GGA-PBEsol run on Sr2BaCd3Pb2Te8 (C2/m, #12) finished: formation energy = -0.77 eV per atom
optPBE-vdW run on TaSn2 (Fddd, #70) (remark: doubtful: it includes the strain energy of another functional's geometry) finished: formation energy = 0.02 eV per atom
r²SCAN run on Pb2SnSSe2 (Imm2, #44) finished: formation energy = -0.58 eV per atom
HSE run on Rh2CoSe6 (C2/m, #12) (remark: doubtful: it includes the strain energy of another functional's geometry) finished: formation energy = -0.48 eV per atom
GGA-PBEsol run on LaPd8In2 (P-1, #2) (remark: doubtful: it relaxed to a cell whose proportions differ from the given one's by over 8%) finished: formation energy = -0.52 eV per atom
GGA-PBEsol run on MgBeHg8S4Se6 (C2, #5) (remark: doubtful: it relaxed to a cell whose proportions differ from the given one's by over 8%) finished: formation energy = -0.33 eV per atom
GGA-PBEsol run on CsRbOsO4 (I-4, #82) finished: formation energy = -1.40 eV per atom
GGA-PBEsol run on MnRe3Al2 (Amm2) (remark: doubtful: it relaxed to a cell whose proportions differ from the given one's by over 8%) finished: formation energy = -0.23 eV per atom
HSE06+D3(BJ) run on Hf2ZrTiTe8 (C2/m, #12) (remark: doubtful: it includes the strain energy of another functional's geometry) finished: formation energy = -0.93 eV per atom
GGA-PBEsol run on Fe3Co3Ni2 (R-3m, #166) finished: formation energy = 0.05 eV per atom
r2SCAN+SOC run on SrYPt2P2 (P-3m1, #164) (remark: doubtful: it includes the strain energy of another functional's geometry) finished: formation energy = -1.39 eV per atom
PET-MAD-S 1.6 (machine-learned potential) run on Pd6CuGa5 (P2/m, #10) (remark: doubtful: it relaxed to a cell whose proportions differ from the given one's by over 8%) finished: formation energy = -0.56 eV per atom
r²SCAN run on Ba2ScBiO2Te3 (Cm, #8) finished: formation energy = -2.00 eV per atom
GGA-PBEsol run on Ru5Pt3Al8 (Pm-3m) finished: formation energy = -0.88 eV per atom
r²SCAN run on Ba5SeS3Te (Cm, #8) finished: formation energy = -2.33 eV per atom
MACE-MPA-0+D3(BJ) (machine-learned potential) run on Sb2Te5 (C2/m, #12), 2D slab, 1 layer finished: formation energy = 0.19 eV per atom
HSE run on WSnS3Se (Imm2) (remark: doubtful: it includes the strain energy of another functional's geometry) finished: formation energy = -0.43 eV per atom
PET-OMat-S (machine-learned potential) run on Fe8Ni (I4/mmm, #139) finished: formation energy = 0.01 eV per atom
PET-OMat-S (machine-learned potential) run on Ag2CuSn (Pmmn, #59) finished: formation energy = 0.04 eV per atom
OFR2 run on Na6TeSeH2 (Fm-3m, #225) finished: formation energy = -0.73 eV per atom
PET-MAD-S 1.6 (machine-learned potential) run on Ba3NF3 (P2_1/m, #11) finished: formation energy = -2.92 eV per atom
GGA-PBEsol run on AuAg4Al (Cmmm) finished: formation energy = -0.12 eV per atom
GGA-PBEsol run on Sr4SSe3 (P2/c, #13) finished: formation energy = -2.11 eV per atom
vdW-DF3-opt2 run on WMoS2Se2 (C2/m, #12), 2D slab, 1 layer (remark: doubtful: it includes the strain energy of another functional's geometry) finished: formation energy = -0.74 eV per atom
r²SCAN run on U3Fe2PtGa3 (P-6, #174) (remark: doubtful: the cell isn't fully relaxed) finished: formation energy = -0.36 eV per atom
r2SCAN+D3(BJ) run on Ni5SiSeS (Cmcm, #63) finished: formation energy = -0.47 eV per atom
PET-MAD-S 1.6+D3(BJ) (machine-learned potential) run on K3YCl6 (R-3, #148) finished: formation energy = -2.51 eV per atom
HSE run on RbNbI2Cl4 (P-1, #2) (remark: doubtful: it includes the strain energy of another functional's geometry) finished: formation energy = -1.32 eV per atom
GGA-PBEsol run on TaIrCo (P6_3/mmc, #194) finished: formation energy = -0.48 eV per atom
WC run on Mg3La3Cu3As2P4 (Cm, #8) (remark: doubtful: it includes the strain energy of another functional's geometry) finished: formation energy = -0.86 eV per atom
WC run on MnFe7Pt3Ni3 (P4mm, #99) (remark: doubtful: it includes the strain energy of another functional's geometry) finished: formation energy = -0.05 eV per atom
GGA-PBEsol run on AgInSO (P2/m, #10) (remark: doubtful: the cell's symmetry or starting geometry may have kept it from a lower structure) finished: formation energy = -0.63 eV per atom